| crystal | symmetry | system | method | remark | result |
|---|---|---|---|---|---|
| Al(CH3)3* splitting into Al(CH3)2* and CH3* on the (110) facet of D0₂₃-ZrAl3, Al-terminated | - | - | r2SCAN+rVV10//rev-vdW-DF2 | this method puts whole depositions too far uphill | reaction energy (each species adsorbed separately) 0.13 eV |
| amorphous SiO2 capped with amorphous Al2O3 | - | Al atom (bonded to 4 O at 1.71 to 1.86 Å; 2.8 Å from the defect's centre; 0.7 Å into the amorphous Al2O3 from the interface) at an O vacancy (charge +2; 0.5 Å into the amorphous Al2O3 from the interface) in a stack | r2SCAN ΔSCF on HSE06 geometries | atoms' shifts narrowly missed their lab check; one small model of the interface; includes a wider rearrangement of the stack; the frozen core made Al's shifts 12% off in test molecules | core-level Al 2p binding-energy shift (relative to the mean line inside the amorphous Al2O3 without the defect) 1.28 eV |
| amorphous In-Ga-Zn oxide (In:Ga:Zn = 1:2:1) | - | O atom (neighbours Ga at 1.83 Å (which has 4 O), Zn at 1.92 Å (4 O), Ga at 1.97 Å (4 O), Zn at 2.37 Å (5 O); 2.63 Å from the defect) at interstitial H (charge -1; as H on metal; nearest metals Ga at 1.6 Å, Ga at 2.7 Å, Ga at 2.9 Å, Zn at 3.2 Å and Zn at 3.4 Å) | r2SCAN ΔSCF | not checked against measurements; a learned potential made the glass; usually not the lowest form at this charge; without the cell's charged background, about 0.2 eV higher per unit of positive charge | core-level O 1s binding-energy shift (relative to its element's mean in the defect-free film) 0.25 eV |
| HfO2/SiO2/strained-Si0.75Ge0.25(001) stack (Si in-plane lattice parameter) | - | Si atom (bonded to 3 Si at 2.36 Å and 1 Ge at 2.44 Å; 3.8 Å from the defect's centre; 7.4 Å into the Si0.75Ge0.25 from the Si0.75Ge0.25/SiO2 interface at the channel's upper face) at a Si vacancy (charge -2; 7.3 Å into the Si0.75Ge0.25 from the Si0.75Ge0.25/SiO2 interface at the channel's upper face) in a stack | HSE06 ΔSCF | atoms' shifts narrowly missed their lab check; one small model of the interface; the alloy is an ordered stand-in; an unsure alignment; the frozen core made Si's shifts 12% too large in test molecules | core-level Si 2p binding-energy shift (relative to the mean line inside the Si0.75Ge0.25 without the defect) -0.81 eV |
| α-quartz silicon(IV) oxide | P3_221, #154 | P_Si-Zr_Si, charge 0, spin 1/2, about C1 symmetry, nucleus: Zr with 5 O at 1.92 to 2.76 Å, part of the defect, 3.15 Å from the atom with the most spin | PBEsol on HSE06 geometries | this charge is never the stable one | quadrupole coupling eQVzz/h of ⁹¹Zr 43.6 MHz; net spin on the atom (in its Voronoi cell) 0.004 electrons |
| AlSb:O (F-43m, [O] = 1.1×10²¹ cm⁻³, 6.25% of the Sb sublattice) | - | periodic neutral doping, host r2SCAN-rVV10 lattice, site symmetry 3m, without spin-orbit coupling | LAK on r2SCAN geometries | not checked against measurements; other states lie between the host-like edges | calculated gap between the doped cell's filled and empty bands (at the sampled k-points) 0.234 eV |
| β-gallia | C2/m, #12 | Ca_Ga-v_O, charge +2, spin 1/2, on the Ga site with 4 O at a mean 1.84 Å and the O site with 3 Ga at a mean 1.91 Å, about C1 symmetry, nucleus: Ga with 4 O at 1.83 to 1.86 Å, 3.36 Å from the atom with the most spin | r2SCAN on HSE06 geometries | - | quadrupole coupling eQVzz/h of ⁶⁹Ga 15.8 MHz; net spin on the atom (in its Voronoi cell) -0.002 electrons |
| thermal ALD of W on W(110) from W(CO)6, then O2, then NH3 | - | doses: 10 Pa for 2 s then 100 Pa for 10 s then 100 Pa for 10 s, with 5 s purges | a mean-field microkinetic model on RPBE//rev-vdW-DF2 (worse than guessing on published processes) | this model missed its lab check; the model has no sink for the precursor's carbon, so any that stays limits growth; saturation is unsure, as dense layers rebuild the surface; no growth of W, with solid WO3 favoured; that may be false, as this functional puts deposition too far uphill | net W growth per cycle (100 °C) 0.00 atoms/nm²; net W growth per cycle (200 °C) 0.00 atoms/nm²; net W growth per cycle (300 °C) 0.00 atoms/nm² |